DFT results

With PBEsol, we obtain for Sc3AsS3 in No. 8 an atomic volume of 27.9 Å³/atom.
Calculations on GaAl4As4Sb in No. 44 (under biaxial strain of -1.5% in the (001) plane) with PBEsol yield an atomic volume of 23.7 Å³/atom.